Compound & Symmetry & Case & Functional & Remark & Result & expt. \\
\hline
PbSi3Ge4 & P-4m2 & neutral V_Ge (next to 4 Si), 32-atom host supercell & revPBE & - & electronic density of states near the Fermi level (within about 0.4 eV) 0.207 states/eV per atom & - \\
NaCd3 & Fm-3m & - & PBE+D3+SOC & - & electronic density of states near the Fermi level (within about 0.4 eV) 0.321 states/eV per atom & - \\
SnSiO4 & P-421m & (100) surface, 8.9 Å film & DFT (PBEsol) & - & calculated band gap 1.9 eV & - \\
Ca3PbI8 & P-3m1 & - & PBE+D3(BJ) & - & E_form -1.7 eV per atom & - \\
Cu3Al2 & C2/m & - & WC & - & electronic density of states near the Fermi level (within about 0.2 eV) 0.200 states/eV per atom & - \\
Na3Cu2F5(110) surface & I4/mmm & 4.8 Å thick film & DFT (PBEsol) & - & calculated E_g^dir 1.050 eV & - \\
ordered PdGe0.5Si0.5(010) surface & Pmc2_1 & 12.6 Å thick film & optB86b-vdW & doubtful: it includes the strain energy of another functional's geometry & surface energy per unit area 1.7 J/m2 & - \\
ordered Ta0.75Nb0.25NO & P1 & - & r2SCAN meta-GGA & doubtful & electron effective mass m* 1.80 m₀ & - \\
silicon dioxide(100) surface & Pna2_1 & 10.2 Å thick film & r2SCAN meta-GGA & - & ionisation energy 7.2 eV & SiO2 (amorphous): ionisation energy = 9.4 eV \\
NbNO & I4_1md & - & DFT (PBE) & - & E_form -1.7 eV per atom & - \\
ordered MoS0.5Se1.5 & P3m1 & neutral V_Mo (next to 3 S and 3 Se), 24-atom host supercell & DFT (PBE) & doubtful & net magnetic moment of the simulation cell (spin only) 0.200 Bohr magnetons; largest on-site spin moment 0.035 Bohr magnetons & - \\
HfWFe2 & P4/mmm & - & RPBE & - & calculated band gap 0.0 eV & - \\